DFT results

We ran MS0 on La1 Pd4 Sn2(100) surface (space group P42/mnm) (t_film = 4.0 Å) and found that its workfunction is 4.3 eV.
When In3Al2BAs6 (space group Cm) is calculated with PET-OMAD-S (machine-learned potential), the bulk modulus K is 64 GPa.